crystal; space group; system; method; remark; result
cubic AlMo3; Pm-3n; He trapped at a vacancy of Al, He next to 12 Mo; DFT-r2SCAN; not checked against measurements; "binding energy of interstitial He to the vacancy (positive if they attract, without zero-point energy) 2.69 eV; binding energy of interstitial He to the vacancy (positive if they attract, with zero-point energy) 2.72 eV"
cubic AlOs; Pm-3m; He trapped at a vacancy of Os, He next to 8 Al and 6 Os; PBEsol on rescaled r2SCAN geometries; not checked against measurements; "binding energy of interstitial He to the vacancy (positive if they attract, without zero-point energy) 3.40 eV; binding energy of interstitial He to the vacancy (positive if they attract, with zero-point energy from r2SCAN) 3.41 eV"
tetragonal IrO2 (iridium oxide); P42/mnm; He trapped at a vacancy of Ir, He next to 6 O; RPBE on rescaled r2SCAN geometries; not checked against measurements; "binding energy of interstitial He to the vacancy (positive if they attract, without zero-point energy) 1.10 eV; binding energy of interstitial He to the vacancy (positive if they attract, with zero-point energy from r2SCAN) 1.12 eV"